Simulation summary

| compound | space group | case | functional | remark | result |
|---|---|---|---|---|---|
| AlZnNi4 | C2/m, #12 | - | GGA-PBEsol | - | N(E) within ~0.4 eV of EF 1.072 states/eV per atom |
| VTlK2Se4 | I-42m, #121 | (001)-oriented surface, 11.4 Å film | PET-OMat-S (machine-learned potential) | - | surface formation energy 0.1 J/m2 |
| NiPdGe | P31m, #157 | Ga substitutional on Ge (next to 6 Ni and 3 Pd), 1 in 9 | MS1 | doubtful: it includes the strain energy of another functional's geometry | energy of substitution 0.3 eV |
| AuCuRb10O4Te2 | I4/mmm, #139 | - | GW (G0W0@r2SCAN) | - | lowest photon energy hν with α ≥ 10 μm⁻¹ 3.658 eV; reflectance at 589 nm 9.372 %; RI at 589 nm 1.882; 589 nm extinction coefficient 0.000; RI at 193 nm 1.802; 193 nm extinction coefficient 1.079 |